DFT results

Crystal  Space group  System  Method  Remark  Electron affinity (EA) [eV]
MgHg2Zn2Se5  I-4m2  (100) surface, 6.2 Å film  HSE06 hybrid DFT  -  3.93
TiSnS4  P21/c, no. 14  (001) face, 6.1 Å film  HSE06 hybrid DFT  doubtful: the cells may differ in a second way, such as a distortion that only some of them made, so their differences needn't come from the stated change  4.07
W3MoS8  Pm  sheet, 2 layers  DFT-LDA  doubtful  4.30
Bi5SbS3Te6  -  sheet  HSE06 hybrid DFT  doubtful  4.41
AgTl2VCl6  -  (10-10) film, about 12 Å thick (on the ordered crystal's own axes), with F for the outermost Cl  r2SCAN meta-GGA  -  4.51
Cs3AgF4  Immm  (100) surface, 4.0 Å film  HISS  -  0.60
SbSeCl  R-3m  sheet, 1 layer  rVV10  doubtful  5.58
SrCaMgP2  Cmc21  (010) surface, 8.2 Å film  r2SCAN+D3(BJ)  -  1.66
BiSbSeTe2  -  sheet  r2SCAN+D3(BJ)  -  4.33
CsInBr2  C2/c, no. 15  (001) face, 16.7 Å film  r2SCAN meta-GGA  -  2.01
lutetium scandium oxide  Pnma, no. 62  (100) face, 5.6 Å film  r2SCAN meta-GGA  -  2.58
Y2NiAs2  P63/mmc  (11-20) surface, 4.0 Å film  HSE06 hybrid DFT  -  3.25
KCd2Zn2As3  R-3m, no. 166  (11-20) face, 6.3 Å film  SG4  -  3.64
CaLaAgTe3  P21/m, no. 11  (010) face, 10.8 Å film  PBEsol+D3(BJ)  -  4.01
Cu2ZnGeS2Se2  Pmn21  (110) surface, 10.0 Å film  vdW-DF3-opt1  -  4.19
Cs2UO4  I4/mmm  (100) surface, 10.9 Å film  HSEsol  -  1.25
WMo2S6  -  chromium incorporated on the tungsten sublattice (Cr_W) in a sheet, 1 in 4  HSE06 hybrid DFT  -  4.40
Ge6SiC  Cm, no. 8  (010) face, 3.8 Å film  optB88-vdW  -  4.00
Sr3V2O8  C2  (100) surface, 13.1 Å film  r2SCAN meta-GGA  -  2.45
HfTiSnS6  Cm, no. 8  sheet, 3 layers  DFT-LDA  doubtful  6.10
orthorhombic CsO4I  -  (001) face, 21.6 Å film  DFT (PBEsol)  -  4.70
CoC4N2H4Cl2  Cmmm  sheet, 3 layers  r2SCAN+rVV10  doubtful: the cells may be in different spin or electronic states, so their differences needn't come from the stated change  4.48
FeCr2Se4  C2/m  (010) surface, 9.0 Å film  r2SCAN meta-GGA  -  4.93
LiAuC2  P-6m2, no. 187  (11-20) face, 16.9 Å film  DFT-LDA  -  5.02